HSE06 hybrid DFT predicts that a regular Si-O bond near the interface of monoclinic HfO2(001) on amorphous SiO2 (0.6 Å into the amorphous SiO2 from interface 1, total charge 0, reaction: Si-O + NH3 → Si-NH2 + H-O) (remark: one path at one site in one model; the bonds that change differ from those named; not checked against measurements) has an E_a (forward) of 1.69 eV, a backward barrier of 1.32 eV and a reaction energy of 0.37 eV.
r²SCAN+rVV10 predicts that tetragonal (P4mm) PbTiO3(001) sandwiched between RuO2-terminated SrRuO3(001) electrodes under short-circuit conditions (17 cation planes thick, ending in PbO, cubic perovskite SrRuO3 strained to fit the film, abrupt single-domain model, with La in place of all the outermost cations at its top interface, polarized away from the top interface, planes counted from the interface that the polarization points away from) (remark: not checked against measurements) has a PDOS of cation plane 7 at the Fermi level of 3.6e-07 per eV per cation, a PDOS of cation plane 8 at the Fermi level of 5e-07 per eV per cation, a PDOS of cation plane 9 at the Fermi level of 7.3e-07 per eV per cation, a PDOS of cation plane 10 at the Fermi level of 6.5e-06 per eV per cation, a PDOS of cation plane 11 at the Fermi level of 6.5e-06 per eV per cation and a PDOS of cation plane 12 at the Fermi level of 0.00024 per eV per cation.
r²SCAN+rVV10 predicts that Al substituting for Zr paired with an O vacancy at the 180° domain wall on (010) in polar orthorhombic (Pca2₁) ZrO2 (with the tetragonal pattern kept and the polar layers in register, charge +1, defect at (0, 0, 0) and (0.25, -0.25, -0.25) of the non-polar parent's cell, 3-fold O site, one defect per 54 Å² of wall, wall moving with oxygen staying in its cation tetrahedron) (remark: not checked against measurements; the wall slides freely from some places; uncorrected for its images' field, which can attract the wall) has an overall activation energy for the domain wall to cross the defect, easier direction of 0.345 eV and an overall migration barrier of the domain wall past the defect in the harder direction of 0.512 eV.
r²SCAN+rVV10 predicts that the reaction B-O + HCl → B-Cl + H-O of one molecule with one B-O bond in borosilicate glass with an atomic ratio B:Si = 4:15 (modeled as Si30B8O72) (at one 1.37 Å bond picked for a low product, with the attacked B bonded to 3 O, and the leaving O to 2 B at an angle of 130° to the bond, with the molecule beside it, before it reacts) (remark: the glass is a bond-switching model) has a B–O distance for the scissile bond (attacked to departing atom) of 1.37 angstrom, a B(attacked)–Cl(molecule) distance of 4.03 angstrom, an interatomic distance between the reacting molecule's Cl and the migrating H of 1.29 angstrom and a distance of the transferred hydrogen atom from the leaving oxygen atom of 5.23 angstrom.
TASK on r²SCAN geometries predicts that Te-substituted In2O3 (Ia-3, 3.12% of In atoms replaced, dopant density 9.5×10²⁰ cm⁻³) (periodic array of neutral dopants, site beside 6 O, at the undoped r2SCAN lattice, site symmetry 3, no spin-orbit coupling) (remark: not checked against measurements; another form is close in energy, and other methods may prefer it) has a calculated ⟨E⟩ − E_v of the impurity band in the bandgap of 1.14 eV, a calculated low-energy edge of the impurity band in the forbidden gap, measured from the VB top of 0.99 eV, a calculated high-energy edge of the impurity band in the forbidden gap, measured from the top of the valence band of 1.18 eV, an electron occupancy of the impurity band in the bandgap of 100 %, a weight of the in-gap impurity states on the Te site of 24 % and an in-gap IB weight on the NN atoms of Te of 60 %.
r²SCAN ΔSCF on r²SCAN+rVV10 geometries predicts that a surface O atom (bonded to Hf, and to W of the adsorbate; 1.2 Å above the adsorbate-free surface's top heavy atom) beside reacted WCl6 (split into Cl5W (on Hf and O) and Cl (on Hf)) on bare monoclinic HfO2(-111) (coverage 0.76 per nm²) (remark: its lab check passed, but had no case like this; other products may be lower; less sure, as electrons probably drifted into a level that the hole pulls down) has an O 1s BE (vs. E_vac of the adsorbate-free surface, one-point calibration to experiment) of 536.70 eV, a XPS chemical shift of O 1s from the substrate component of 1.22 eV and a final-state component of the O 1s CLS (referenced to the substrate line) of -0.42 eV.
ωB97M(2) with measured sublimation enthalpies gives the reaction Pt(acac)2(g) + 3/4 CH3CH2OH(g) → Pt(s) + 7/4 Hacac(g) + 3/4 CH3CHO(g) + 3/8 C2H4(g) + 1/2 CO(g) (Hacac: acetylacetone (enol), acac: acetylacetonate) (remark: the same calculation in ωB97M-V missed its lab check) a ΔH_rxn(298 K) of -0.36 eV.
LC-ωPBE-D3(BJ)/SMD//B3LYP-D4 gives Al–N bond cleavage in Al(OH)2(H2O)-NH2 (a cluster model of AlN) by HBr in aqueous solution (3 further explicit waters, etchant at 1 mol/L, its parts already together, a path on which the metal first binds the new group) (remark: this method missed its lab check; the change with temperature is unreliable; the metal has fewer neighbors than in many solids, so may react far more easily than its film; the metal may hold too few waters; ωB97M-V's barriers on metals are below measured ones) a lg(k/s⁻¹) per bond from Eyring theory at 80 °C and c(preassociated etchant) = 1 mol/L of 4.9.
r²SCAN+rVV10 gives GaN:P (wurtzite, 2.08% of anion sites substituted) (stress-free, Ga48PN47 cell) a mean net Bader charge of Ga of 1.65 e, a mean net Bader charge of N of -1.66 e and a mean net Bader charge of P of -1.11 e.
PBE0-D3(BJ)//ωB97X-D3(BJ) predicts that the gas-phase Rh(C2H4)2(acac) + PH3 oxidative addition yielding RhH(C2H4)2(acac)(PH2) (acac: acetylacetonate) (remark: the same calculation in ωB97M-V missed its lab check on activation energies) has a ΔH‡ (298 K, singlet path, vs. separated reactants) of 46.6 kJ/mol.
HSE06 on r²SCAN geometries gives C-substituted GaSb (F-43m, Sb-site dopant fraction 6.25%, dopant concentration 1.1×10²¹ cm⁻³) (periodic array of neutral dopants, at the undoped r2SCAN+rVV10 lattice, no spin-orbit coupling) (remark: this method missed its lab check) a calculated bandgap shift of the undoped host with the same number of holes and a uniform compensating background of -0.028 eV, an increase in the absorption threshold energy on adding the same number of holes to the undoped host in jellium of 0.669 eV, a hole optical mass in the jellium-doped pure host at equal carrier density of 0.349 m₀ and an unscreened plasma frequency ħω_p (undoped host, same hole density, compensating jellium) of 2.08 eV.
RPBE predicts that the Mo2N (fcc metal with ordered N in half of its octahedral holes)(001) / fcc Rh(111) junction (listed from the bottom up, matched at 5:15 surface cells, strained by up to 1.9%, each crystal's close-packed rows turned from the last one's by 4°) (remark: the same calculation in r2SCAN missed its lab check; an idealized interface) has a work of adhesion (WoA) at the bottom Mo2N/top Rh interface of 2.77 J/m^2.